Simulation summary

[r2SCAN] AuPt2Sc [I-4m2]: ⟨ε2^inter⟩ (800–2500 nm) = 23
[r2SCAN] Al3Si2Zr3 [P-62m]: ⟨ε2^inter⟩ (800–2500 nm) = 38
[r2SCAN+rVV10] CoPtS4 [C2/m]: ⟨ε2^inter⟩ (800–2500 nm) = 16
[r2SCAN] Ga3Sc2Zn [Fmmm]: ⟨ε2^inter⟩ (800–2500 nm) = 22
[r2SCAN+rVV10] CTe5Zr4 [C2/m]: ⟨ε2^inter⟩ (800–2500 nm) = 15
[r2SCAN] B2FeMn2 [P4/mbm]: ⟨ε2^inter⟩ (800–2500 nm) = 54
[r2SCAN] IrPtSb4 [P21/c]: ⟨ε2^inter⟩ (800–2500 nm) = 15
[r2SCAN] PdSn4 [P4/nbm]: ⟨ε2^inter⟩ (800–2500 nm) = 69
[r2SCAN] Al3C3Ti4V2 [C2/c]: ⟨ε2^inter⟩ (800–2500 nm) = 27
[r2SCAN] HfIn3NiRh2Zr2 [Amm2]: ⟨ε2^inter⟩ (800–2500 nm) = 26
[r2SCAN] YPt3As [I4mm]: ⟨ε2^inter⟩ (800–2500 nm) = 30
[r2SCAN] PdPt3Zr4 [Pm]: ⟨ε2^inter⟩ (800–2500 nm) = 33
[r2SCAN] Cu6Pt5Zn [Immm]: ⟨ε2^inter⟩ (800–2500 nm) = 38
[r2SCAN] In3Rh5 [Cmmm]: ⟨ε2^inter⟩ (800–2500 nm) = 51
[r2SCAN+rVV10] Bi3Ca4F2Sr2 [I4/mmm]: ⟨ε2^inter⟩ (800–2500 nm) = 4.3
[r2SCAN] ordered ZrSb0.5As0.5 [P63/mmc]: ⟨ε2^inter⟩ (800–2500 nm) = 33
[r2SCAN] Mn3SiTa2 [P63/mmc]: ⟨ε2^inter⟩ (800–2500 nm) = 52
[r2SCAN+rVV10] ordered LaBiTe0.5Se0.5 [P4mm]: ⟨ε2^inter⟩ (800–2500 nm) = 7.0
[r2SCAN+rVV10] CsAuCl3 [Pm-3m]: ⟨ε2^inter⟩ (800–2500 nm) = 4.8
[r2SCAN] PdSbZr [Pnma]: ⟨ε2^inter⟩ (800–2500 nm) = 25
[r2SCAN] AuZn3 [P63/mmc]: ⟨ε2^inter⟩ (800–2500 nm) = 15
[r2SCAN] Ti4RhIr [P4/mmm]: ⟨ε2^inter⟩ (800–2500 nm) = 41
[r2SCAN] RhPdGa2 [P4/mmm]: ⟨ε2^inter⟩ (800–2500 nm) = 17
[r2SCAN+rVV10] Se3Ta [Pmmn]: ⟨ε2^inter⟩ (800–2500 nm) = 7.7
[r2SCAN] Pd5Si [Cm]: ⟨ε2^inter⟩ (800–2500 nm) = 35
[r2SCAN] EuSn3 [Pm-3m]: ⟨ε2^inter⟩ (800–2500 nm) = 80
[r2SCAN] Ca2LaSc [P4mm]: ⟨ε2^inter⟩ (800–2500 nm) = 44
[r2SCAN] AsPSc4Te2 [P2/m]: ⟨ε2^inter⟩ (800–2500 nm) = 4.4
[r2SCAN] Au5Cu6Si [Immm]: ⟨ε2^inter⟩ (800–2500 nm) = 48
[r2SCAN] MoVW14 [Cmmm]: ⟨ε2^inter⟩ (800–2500 nm) = 24
[r2SCAN] Rh5Ti2V [Pbam]: ⟨ε2^inter⟩ (800–2500 nm) = 45
[r2SCAN] IrLa3PdRhSn3 [P-6]: ⟨ε2^inter⟩ (800–2500 nm) = 20